formula  space group  case  functional  magnetic moment [Bohr magnetons per atom]
Ca2 Ir1 O6 Ru1  C2/m  -  optB88-vdW  0.08
Ag1 Cu4 Ni1  P-3m1  (11-20) slab, slab thickness = 7.8 Å  GGA-PBEsol  0.05
N1 Ni6 Pd2  -  (111)-oriented film, around 8 Å in thickness, indices relative to the ordered structure's axes, outermost Ni exchanged for Co  LDA  0.63
Al1 Fe3 Nb2  P6<sub>3</sub>/mmc  -  rev-vdW-DF2  0.75